Compound	Symmetry	Method	Intensity reflection coefficient at 450 nm [%]	Intensity reflection coefficient at 550 nm [%]	Intensity reflection coefficient at 633 nm [%]	Intensity reflection coefficient at 650 nm [%]
Sn$_{4}$Ni$_{4}$Sr$_{3}$	I$\bar{4}$3m, No. 217	r2SCAN	46	49	53	53
Mg2Ni2H5	P4/mmm	r2SCAN	40	50	45	46
PdRhLaSb$_{2}$	P4/nmm, No. 129	r2SCAN	39	42	39	40
Nb$_{2}$Ti$_{2}$Hf	P2$_{1}$/m, No. 11	r2SCAN	52	56	63	64